Computed values

* NHNH adsorbed on Ru(10-15): RPBE//rev-vdW-DF2 (remark: the same calculation in rev-vdW-DF2 missed its lab check on binding energies) Gibbs adsorption energy within the harmonic approximation at 200 °C and 10 Pa -0.73 eV, Gibbs adsorption energy within the harmonic approximation at 300 °C and 10 Pa -0.46 eV, Gibbs adsorption energy within the harmonic approximation at 400 °C and 10 Pa -0.19 eV
* atomic Fe on single-layer graphene (isolated adatom), unreacted with the surface: r2SCAN+rVV10 (remark: this method missed its lab check) atomic binding energy to the surface, referenced to the atom in vacuum (positive if bound) 0.65 eV
* gaseous Ir(C5Me5)(CO)2⁻, doublet, anion of: dicarbonyl(pentamethylcyclopentadienyl)iridium: ωB97X-D3(BJ) (remark: the ion is at best metastable) ZPE 6.440 eV
* a-In-Zn-O (cation ratio In:Zn = 1:1), Zn atom (bonded to 4 O; 3.00 Å from the defect) at an O vacancy holding two H (charge +2; as one H on metal and a hydroxyl; the missing O was bonded to 4 In; nearest metals In at 1.9 Å, In at 2.2 Å, In at 2.3 Å, In at 2.3 Å and Zn at 3.5 Å): LAK on r2SCAN geometries (remark: such values missed their lab check; a learned potential made the glass) QCC C_Q for Zn-67 34.3 MHz
* a-InGaZnO (In:Ga:Zn = 5:1:6), Zn atom (bonded to 5 O at 1.94 to 2.47 Å), pristine, quenched model 3: HSE06 on r2SCAN geometries (remark: such values missed their lab check; a learned potential made the glass) QCC C_Q for Zn-67 18.8 MHz
* theta-Al2O3 (C2/m), vacancy of Al, charge 0, spin 3/2, on the Al site with 4 O at a mean 1.77 Å, about C2 symmetry: DD-PBE0 on HSE06 geometries (remark: the ground state is unsure) spin population summed over all Al atoms -0.05 electrons, spin population summed over all O atoms 3.05 electrons
* gaseous Ru(CO)2(PH3), name: dicarbonyl(phosphine)ruthenium: r2SCAN-D4//ωB97X-D3(BJ) (remark: not checked against measurements) vertical ionization energy 6.99 eV, IP_ad 6.89 eV, EA_v 1.10 eV, AEA 1.50 eV, vertical detachment energy of the anion 1.84 eV
* monoclinic HfO2 (P21/c), vacancy of O, charge -1, spin 1/2, on the O site with 4 Hf at a mean 2.20 Å, about C1 symmetry, nucleus: Hf with 6 O at 2.08 to 2.26 Å, with the most spin: PBEsol on HSE06 geometries site spin magnetisation (Voronoi-cell integration) 0.216 electrons
* a-In-Ga-O (cation ratio In:Ga = 3:1), In atom (bonded to 6 O at 2.07 to 2.60 Å), pristine, quenched model 3: r2SCAN with semicore states (remark: such values missed their lab check, which had only other elements; a learned potential made the glass) quadrupole coupling constant C_Q of ¹¹⁵In 265 MHz
* reaction Ru(tmm)(CO)3(g) + 1/3 Si3H8(g) → RuSi(s) + 2 C2H4(g) + 3 CO(g) + 1/3 H2(g), tmm: trimethylenemethane: CCSD(T) with measured sublimation enthalpies and rev-vdW-DF2's formation energy of the solid ΔH(298 K) of reaction 0.12 eV
* cubic BAs (F-43m), P on B's site, neutral, 1e20 defects/cm³: PBEsol (partly with r2SCAN force constants) + T-matrix and Boltzmann transport (remark: the same calculation in r2SCAN missed its lab check; rough, as its electronic state depends on the k-points; the force constants are rough) mean rate of pure mass-difference scattering of phonons by defects at 1.5 THz 0.019 ns⁻¹, mean rate of pure mass-difference scattering of phonons by defects at 2 THz 0.064 ns⁻¹, mean rate of pure mass-difference scattering of phonons by defects at 3 THz 0.44 ns⁻¹, mean rate of pure mass-difference scattering of phonons by defects at 4 THz 2.7 ns⁻¹, mean rate of pure mass-difference scattering of phonons by defects at 6 THz 3.4 ns⁻¹, mean rate of pure mass-difference scattering of phonons by defects at 8 THz 0.86 ns⁻¹
* Cu-substituted tetragonal MoSi₂(112) (Si-terminated, one Si → Cu, site depth 2.5 Å): r2SCAN+rVV10 on rescaled rev-vdW-DF2 geometries (remark: the same calculation in rev-vdW-DF2 missed its lab check on pure metals) substitutional formation energy E_form (Cu supplied by solid copper, Si removed to solid silicon) 1.43 eV, E_segr from a like site at 4.4 Å depth to this site (negative if exothermic) -0.37 eV
* gas-phase formation of TaF₄I and HF from TaF₅ and HI by protonolysis: transition-state theory with Eckart tunneling on r2SCAN-D4//ωB97X-D3(BJ) (remark: the same calculation in ωB97M-V missed its lab check on rates) log10 of the bimolecular rate constant in cm³/(molecule·s) at 100 °C (high-pressure limit) -17.2, log10 of the bimolecular rate constant in cm³/(molecule·s) at 200 °C (high-pressure limit) -16.3, log10 of the bimolecular rate constant in cm³/(molecule·s) at 300 °C (high-pressure limit) -15.7, log10 of the bimolecular rate constant in cm³/(molecule·s) at 400 °C (high-pressure limit) -15.2
* gaseous MoCl3(OiPr), name: trichloro(isopropoxo)molybdenum: binary-encounter-Bethe (BEB) theory on Hartree-Fock orbitals with an ωB97M-V threshold (remark: not checked against measurements; Hartree-Fock's electronic state may differ from DFT's) electron collisional ionisation rate coefficient in a Maxwellian plasma with kT_e = 2 eV 3.2e-16 m³/s, electron collisional ionisation rate coefficient in a Maxwellian plasma with kT_e = 3 eV 3e-15 m³/s, electron collisional ionisation rate coefficient in a Maxwellian plasma with kT_e = 5 eV 2.3e-14 m³/s, electron collisional ionisation rate coefficient in a Maxwellian plasma with kT_e = 10 eV 1.3e-13 m³/s
* the transition state in the aqueous oxidation of the Si-Si bond of SiH(SiH3)2-SiH3 (a cluster model of silicon) by peracetic acid, 3 further explicit waters, etchant at 1 mol/L, one-step oxidation; at this point: 2 Si-O bonds form, Si-Si breaks, O-O breaks and 2 H transfers: ωB97M-V/SMD//B3LYP-D4 Wiberg bond index of the Si–Si bond to the leaving group 0.75, partial charge on the central Si from IAO population analysis -0.03 e, IAO atomic charge on the departing Si atom 0.64 e, Wiberg bond index of the forming Si–O bond 0.14
* Al (Fm3̄m, no. 225), shear plane (111), shear direction [112̄], isotropic tension held at 2 GPa, remaining stresses relaxed, with the hydrostatically expanded crystal as the stress and strain reference: r2SCAN τ_true(γ = 1.4%) 0.50 GPa, τ_true(γ = 3.5%) 1.23 GPa, τ_true(γ = 7%) 2.36 GPa, τ_true(γ = 10.5%) 3.07 GPa, τ_true(γ = 14%) 3.51 GPa
* layered hexagonal (held flat) AlN with O on 6.25% of anion sites and compensating vacancies on 2.08% of cation sites, unstrained Al₄₇N₄₅O₃ supercell: r2SCAN (remark: not checked against measurements) relative energy with respect to the wurtzite phase 208.6 meV per formula unit
* CH₃NH(ads) on TaSi₂(101̄2) with Si termination: rev-vdW-DF2 d_min(N–Si), adsorbate N to surface Si 1.82 Å, d_min(N–Ta), adsorbate N to surface Ta 2.30 Å, C-H bond length of the adsorbed species 1.10 Å, C-N bond length of the adsorbed species 1.48 Å, N-H bond length of the adsorbed species 1.03 Å
* a free-standing (-111) film of 6 cation layers cut from monoclinic (P21/c) HfO2, bare, doped with 1 Al for Hf and 1 F for O per 44 Å² cell, dopants in the outermost cation layer: LDA on r2SCAN+rVV10 geometries (remark: the same calculation in r2SCAN+rVV10 missed its lab check) dopant segregation energy referenced to the central layers of the film (negative values favour segregation) -0.964 eV per Al
* zinc blende GaN with Mg on 8.33% of the cation sites and Hf on 8.33% of the cation sites, stress-free, one quasi-random Ga40Mg4Hf4N48 cell: r2SCAN+rVV10 effective CN of N 4.0, mean interatomic distance from N to its bonded neighbors 1.964 Å
* GaP (F4̄3m, no. 216), Bi_P at the ISF on the (111) plane, in the q = 0 charge state: r2SCAN (VASP) (remark: not checked against measurements) ΔE_seg (site adjacent to the fault plane, nearest position, negative = segregation favored) -0.055 eV
* GaN (wurtzite), Zn content 16.7% and Ti content 16.7% of cation sites, (0001)-oriented film at +2% biaxial strain, single Ga₃₂Zn₈Ti₈N₄₈ special quasirandom structure: PBEsol (remark: not checked against measurements) static relative permittivity ε_r normal to c at constant strain 12.81, static dielectric tensor component ε_33 at fixed strain 15.08
* elementary step CHCHCHCHC* + O* → CCHCHCHC* + OH* on Co(0001): harmonic transition-state theory on RPBE//rev-vdW-DF2 (remark: the program warned about an electronic state) log10 of the forward rate coefficient in s⁻¹ per surface site at 200 °C, for unit coverages of the reactants 3.5, log10 of the forward rate coefficient in s⁻¹ per surface site at 300 °C, for unit coverages of the reactants 5.2, log10 of the forward rate coefficient in s⁻¹ per surface site at 400 °C, for unit coverages of the reactants 6.5, log10(k_rev/s⁻¹) at 300 °C, per site at unit coverages 1.5
* gas-phase ion-pair formation e⁻ + FeCpEt(CO) → FeEt(CO)⁺ (rearranged) + Cp⁻ + e⁻: B2GP-PLYP-D3(BJ)//ωB97X-D3(BJ) (remark: not checked against measurements; a ground state's spin is unsure) thermodynamic threshold (T = 0 K) 9.05 eV
* Si₀.₅Ge₀.₅(100)-(2×1):H with one H per dimer atom, surface Si atom (bonded to H, Si and Ge, and to Si of the adsorbate; 0.1 Å above the adsorbate-free surface's top heavy atom) beside reacted SiH2 (inserted into a surface Ge-Si bond), θ = 0.82 nm⁻²: r2SCAN ΔSCF on r2SCAN+rVV10 geometries (remark: its lab check passed, but had no case like this; one random arrangement of the alloy; other products may be lower) silicon 2p3/2 ionisation energy referred to the adsorbate-free surface's vacuum level after calibration against a single measured line 104.14 eV, Si 2p3/2 binding energy shift relative to the substrate peak 0.19 eV, initial-state term of ΔE_B(Si 2p3/2) relative to the substrate line -0.19 eV, screening component of the substrate-referenced silicon 2p3/2 binding-energy shift 0.38 eV
* interstitial H near the interface of SiO₂ on Si₀.₇₅Ge₀.₂₅(110) strained to Si, 0.6 Å into Si₀.₇₅Ge₀.₂₅ from interface 2, Si coordination 2 (charge +1) and 1 (charge -1): r2SCAN (remark: one site in one model; the same calculation in HSE06 missed its lab check) defect effective U parameter centered on charge state 0 -0.26 eV
* Mo adatom on free-standing monolayer h-BN: HSE06 (remark: such sites, shapes and spins missed their lab check) total magnetic moment (spin only) in charge state +1 5 μB, minimum Mo–N distance for defect charge +1 2.22 Å, net atomic charge of Mo from Bader analysis, charge state +1 0.81 e, total magnetic moment (spin only) in charge state 0 6 μB, minimum Mo–B distance for defect charge 0 3.97 Å, net atomic charge of Mo from Bader analysis, charge state 0 0.03 e
* RuAl (Pm3̄m, no. 221), Mg occupying the Al site at the (110) glide plane, sheared to the top of the [001] slip barrier,: r2SCAN (remark: this method probably overstates the magnetism) net atomic charge of Mg from Bader analysis, site nearest the fault plane 1.57 e, nearest-neighbor distance of Mg on the site nearest the fault plane 2.498 Å, Bader charge of Mg far from the fault 1.60 e, shortest bond length of Mg in the bulk-like region away from the fault 2.629 Å
* H_i defect in amorphous In-Ga-Zn oxide, cation ratio In:Ga:Zn = 1:2:1, 171-atom cell, configuration 3, Fermi energy at the conduction band edge, ½H₂ reference: HISS (remark: a learned potential made the glass; not checked against measurements; includes a lasting rearrangement of the glass) minimum formation energy across sites in the -1 charge state (O–H configuration with two electrons trapped nearby) 0.26 eV
* low-density amorphous InGaZnO₄ (5.24 g/cm³), O atom (bonded to 3 Zn; 2.99 Å from the defect) at an O vacancy (charge +2; the missing O was bonded to 1 In, 1 Ga and 1 Zn; nearest metals In at 2.2 Å, Zn at 2.7 Å, Ga at 2.8 Å, Zn at 3.0 Å and Zn at 3.2 Å): HSE06 on r2SCAN geometries (remark: such values missed their lab check; a learned potential made the glass) electric quadrupole coupling constant C_Q of the O-17 nucleus 4.22 MHz
* ScAl (Pm3̄m, no. 221), off-center Cl on the Al site: PBEsol (remark: not checked against measurements) formation energy relative to the most stable Cl site in the extreme Sc-rich limit, where a native defect has zero formation energy 0.00 eV, formation energy relative to the most stable Cl site in the extreme Al-rich limit, where a native defect has zero formation energy 0.03 eV, E_f − E_f,min for Cl sites at mid-range chemical potentials 0.00 eV
* Mo(HF)(NH)F adsorbed on the Mo/N-terminated (001) surface of β-Mo₂N: rev-vdW-DF2 (remark: some starts fell apart, so it may be short-lived) q_Bader(ads) -0.63 e, ΔΦ (after minus before adsorption) at one adsorbate per 1.08 nm² -0.32 eV, wavenumber of the stiffest harmonic adsorbate mode 3536 cm⁻¹